Computed values

* Sb2AsTe [R-3m]: r²SCAN+rVV10 net magnetic moment 0.0 μB per atom
* zirconium tantalum nitride Zr3TaN2 [P4/nmm]: r2SCAN net magnetic moment 0.0 μB per atom
* lutetium zinc nitride LuZn3N3 [P6_3/mmc]: r2SCAN net magnetic moment 0.0 μB per atom
* barium yttrium iron oxide Ba6Y2Fe4O15 [P2/c]: r²SCAN+U net magnetic moment 0.0 μB per atom
* calcium sulfide Ca4S3 [Pm-3m]: rev-vdW-DF2 net magnetic moment 0.0 μB per atom
* ZnInON [Pca2_1]: r²SCAN+rVV10 net magnetic moment 0.0 μB per atom
* Mo-Co compound Mo12Co17 [R3m]: r2SCAN (remark: the magnetic order is undecided) net magnetic moment 0.7 μB per atom
* GeTeSe [P2_1/m]: HSE06+D3 net magnetic moment 0.0 μB per atom
* Cu3NiO(PO4)2 [P21/c]: r²SCAN+U net magnetic moment 0.0 μB per atom
* Ti2Ge3Si [C222_1]: r2SCAN net magnetic moment 0.0 μB per atom
* Ti3TlC [Pm-3m]: r2SCAN net magnetic moment 0.0 μB per atom
* Ag2Ga2Te3S [C2]: r²SCAN+rVV10 net magnetic moment 0.0 μB per atom